Simulation summary

* Au2MgS4Si, nanosheet: r2SCAN meta-GGA VBM depth below vacuum 5.63 eV
* ordered In0.5Ga0.5S, nanosheet, under an in-plane biaxial strain of +3%: r2SCAN meta-GGA (remark: doubtful) VBM depth below vacuum 6.53 eV
* ordered In0.75Ga0.25Se0.75S0.25, nanosheet, under an in-plane biaxial strain of +2.4%: r2SCAN meta-GGA VBM depth below vacuum 6.15 eV
* Hf2S3Se, sheet: r2SCAN meta-GGA VBM depth below vacuum 6.34 eV
* HfS2, nanosheet, uniaxial strain ε_yy = +3%, y in-plane and ⊥ shortest lattice vector: r2SCAN+rVV10 VBM depth below vacuum 6.70 eV
* ordered Bi2S1.5Se1.5, nanosheet: DFT (PBE) VBM depth below vacuum 5.80 eV
* IPZn2, nanosheet, lattice fixed to that of Zn2PBr: PBE0@PBE (remark: doubtful) VBM depth below vacuum 4.65 eV
* AgBiCl4, nanosheet, uniaxial ε = +2% along the shortest lattice translation: DFT (PBEsol) VBM depth below vacuum 6.25 eV
* Hf2SnS6, sheet, on the lattice of Hf2TiS6: rev-vdW-DF2 VBM depth below vacuum 6.41 eV
* ordered In0.5Ga0.5S0.25Se0.75, nanosheet: DFT (PBE) (remark: doubtful) VBM depth below vacuum 5.96 eV
* W2S3Te, sheet: RPBE (remark: doubtful) VBM depth below vacuum 4.73 eV
* Mo2S3Se, sheet: DFT (PBEsol) (remark: doubtful) VBM depth below vacuum 5.57 eV